gas-phase dissociative ionization e⁻ + LaCp3 → LaCp2⁺ + Cp + 2 e⁻ by ωB97M-V//ωB97X-D3(BJ) (remark: not checked against measurements) => thermochemical onset at 0 K 8.91 eV
SiH2⁻ formation from gaseous SiH2(CO) by electron-induced dipolar dissociation with loss of CO⁺ by ωB97M-V//ωB97X-D3(BJ) (remark: not checked against measurements) => thermochemical onset at 0 K 14.19 eV
FeCl2(CO)3⁻ formation from gaseous FeCl2(CO)4 by electron-induced dipolar dissociation with loss of CO⁺ by PBE0-D3(BJ)//ωB97X-D3(BJ) (remark: not checked against measurements) => thermochemical onset at 0 K 11.86 eV
the gas-phase dissociative electron attachment e⁻ + HfOI2 → HfOI⁻ + I by CCSD(T)//ωB97X-D3(BJ) (remark: not checked against measurements) => thermochemical onset at 0 K 1.37 eV
the gas-phase dissociative ionization e⁻ + B(iPr)Cl2 → BCl2⁺ + iPr + 2 e⁻ by PBE0-D3(BJ)//ωB97X-D3(BJ) (remark: not checked against measurements) => thermochemical onset at 0 K 11.48 eV
electron-impact dissociative attachment of IrOBr gas forming IrBr and O⁻ by r2SCAN-D4//ωB97X-D3(BJ) (remark: not checked against measurements) => thermochemical onset at 0 K 3.98 eV
gas-phase dissociative ionization e⁻ + nBuOH → CH3CH2CH2CHOH + H⁺ + 2 e⁻, parent molecule: 1-butanol by B2GP-PLYP-D3(BJ)//ωB97X-D3(BJ) (remark: this method's mean absolute error is over its lab check's limit) => thermochemical onset at 0 K 17.50 eV
electron-impact dissociative attachment of CrS3 gas forming CrS2 and S⁻ by CCSD(T)//ωB97X-D3(BJ) (remark: not checked against measurements; some of this molecule's thresholds have a large triples correction) => thermochemical onset at 0 K 1.42 eV
ionizing electron collision that splits a free LaS molecule to give S + La⁺ + 2e by ωB97M-V//ωB97X-D3(BJ) (remark: not checked against measurements; an atom's spin-orbit lowering may be too small) => thermochemical onset at 0 K 11.11 eV
the gas-phase dissociative ionization e⁻ + MoO2(OMe) → MoO2 + OCH3⁺ (rearranged) + 2 e⁻ by PBE0-D3(BJ)//ωB97X-D3(BJ) (remark: not checked against measurements) => thermochemical onset at 0 K 11.65 eV
gas-phase DEA reaction POBr + e⁻ → PO⁻ + Br by ωB97M-V//ωB97X-D3(BJ) (remark: not checked against measurements) => thermochemical onset at 0 K 2.01 eV
gas-phase dissociative electron attachment e⁻ + AlMe(vinyl) → Al(vinyl)⁻ + CH3 by PBE0-D3(BJ)//ωB97X-D3(BJ) (remark: not checked against measurements) => thermochemical onset at 0 K 1.68 eV
gas-phase ion-pair formation e⁻ + SiMe2(NH2) → SiMe(NH2)⁺ + CH3⁻ + e⁻ by r2SCAN-D4//ωB97X-D3(BJ) (remark: not checked against measurements) => thermochemical onset at 0 K 9.95 eV
SH⁻ + Se(SH) fragmentation channel in DEA to gaseous Se(SH)2 by r2SCAN-D4//ωB97X-D3(BJ) (remark: not checked against measurements) => thermochemical onset at 0 K -0.10 eV
reaction SiHFClBr(g) + e⁻ → SiHFBr⁺(g) + Cl(g) + 2e⁻ by B2GP-PLYP-D3(BJ)//ωB97X-D3(BJ) (remark: not checked against measurements) => thermochemical onset at 0 K 12.62 eV
gas-phase dissociative electron attachment e⁻ + HfF2(NMe2)2 → HfF2(NMe2)⁻ + NMe2 by r2SCAN-D4//ωB97X-D3(BJ) (remark: not checked against measurements) => thermochemical onset at 0 K 3.22 eV
reaction CrO2I2(g) + e⁻ → CrO2I⁺(g) + I(g) + 2e⁻ by B2GP-PLYP-D3(BJ)//ωB97X-D3(BJ) (remark: not checked against measurements; the double hybrid and the other functionals disagree; includes a large, rough spin-orbit shift; a ground state's spin is unsure) => thermochemical onset at 0 K 12.99 eV
gas-phase dissociative electron attachment e⁻ + Nb(NtBu)(NEt2)3 → Nb(NtBu)(NEt2)2⁻ + NEt2 by ωB97M-V//ωB97X-D3(BJ) (remark: not checked against measurements) => thermochemical onset at 0 K 3.07 eV
electron-impact dissociative attachment of RhOCl gas forming RhO and Cl⁻ by r2SCAN-D4//ωB97X-D3(BJ) (remark: not checked against measurements) => thermochemical onset at 0 K -0.09 eV
gas-phase ion-pair process e⁻ + AlH2(NCO) → AlH2⁺ + NCO⁻ + e⁻ by r2SCAN-D4//ωB97X-D3(BJ) (remark: not checked against measurements) => thermochemical onset at 0 K 9.09 eV
the gas-phase dissociative ionization e⁻ + ReBr4 → ReBr3 + Br⁺ + 2 e⁻ by CCSD(T)//ωB97X-D3(BJ) (remark: not checked against measurements) => thermochemical onset at 0 K 14.27 eV
electron-impact dissociative attachment of SeOF2 gas forming SeF2 and O⁻ by ωB97M-V//ωB97X-D3(BJ) (remark: not checked against measurements) => thermochemical onset at 0 K 2.93 eV
gas-phase dissociative ionization e⁻ + SiF2(NHtBu) → SiF(NHtBu) + F⁺ + 2 e⁻ by B2GP-PLYP-D3(BJ)//ωB97X-D3(BJ) (remark: not checked against measurements) => thermochemical onset at 0 K 21.91 eV
gas-phase dissociative ionization e⁻ + In(C5Me5) → In⁺ + C5Me5 + 2 e⁻ by B2GP-PLYP-D3(BJ)//ωB97X-D3(BJ) (remark: not checked against measurements) => thermochemical onset at 0 K 8.82 eV
gas-phase dissociative electron attachment e⁻ + SiCpCl3 → SiCl3⁻ + Cp by B2GP-PLYP-D3(BJ)//ωB97X-D3(BJ) (remark: not checked against measurements) => thermochemical onset at 0 K 0.39 eV
gas-phase ion-pair formation e⁻ + CuCl(NCMe) → CuCl⁻ + MeCN⁺ + e⁻, NCMe: acetonitrile by PBE0-D3(BJ)//ωB97X-D3(BJ) (remark: not checked against measurements) => thermochemical onset at 0 K 12.20 eV
the gas-phase dissociative electron attachment e⁻ + PtBr4 → PtBr3⁻ + Br by ωB97M-V//ωB97X-D3(BJ) (remark: not checked against measurements; a ground state's spin is unsure) => thermochemical onset at 0 K -2.95 eV
CH3⁺ + CCl3 + 2e⁻ fragmentation channel of gas-phase CH3CCl3 under electron impact, parent molecule: 1,1,1-trichloroethane by B2GP-PLYP-D3(BJ)//ωB97X-D3(BJ) (remark: this method's mean absolute error is over its lab check's limit) => thermochemical onset at 0 K 13.35 eV
gas-phase ion-pair formation e⁻ + SiMe3(CF3) → SiMe2(CF3)⁺ + CH3⁻ + e⁻ by ωB97M-V//ωB97X-D3(BJ) (remark: not checked against measurements) => thermochemical onset at 0 K 11.16 eV
the gas-phase dissociative electron attachment e⁻ + ScCl3(OH2) → ScCl2(OH2) + Cl⁻ by ωB97M-V//ωB97X-D3(BJ) (remark: not checked against measurements) => thermochemical onset at 0 K 1.54 eV
the gas-phase dissociative electron attachment e⁻ + CHClI → CHI + Cl⁻ by CCSD(T)//ωB97X-D3(BJ) (remark: not checked against measurements; a ground state's spin is unsure; spin-contaminated) => thermochemical onset at 0 K 0.10 eV
gas-phase ion-pair process e⁻ + MgH(NH2) → MgH⁺ + NH2⁻ + e⁻ by ωB97M-V//ωB97X-D3(BJ) (remark: not checked against measurements) => thermochemical onset at 0 K 9.86 eV